Computed values

hexagonal close-packed elemental tin | CHGNet 0.3.0 (machine-learned potential) (remark: doubtful: it relaxed to a cell whose proportions differ from the given one's by over 8%) | ΔE vs. the cubic diamond phase -108.5 meV atom⁻¹